formula	space group	theory	lowest ω_opt(Γ) (< 0 if imaginary) [cm-1]
C₂Cl₄S₂	#14	rVV10	13.41